First-principles data

Y4Au3Al (Pmm2) was studied in r²SCAN, where its average DOS within approximately ±0.4 eV of the Fermi level equals 0.776 states/eV per atom. The (0001) surface of La2Pd6B (P-3m1) (21.2 Å film) was studied in r²SCAN, where its mean nearest-neighbour distance equals 2.329 Å, its film thickness (nucleus to nucleus) equals 18.93 Å and its shortest interatomic distance equals 2.122 Å.